DFT results

crystal & case & theory & remark & E(solute at its most stable site on either fracture surface) − E(solute on a substitutional site in bulk Rh) [eV] \\
\hline
Sn at the Σ3 (111)[1-10] symmetric tilt grain boundary in fcc Rh & one solute atom per 0.75 nm² & r2SCAN & not checked against measurements; the host has moments that may be an artifact & -1.34 \\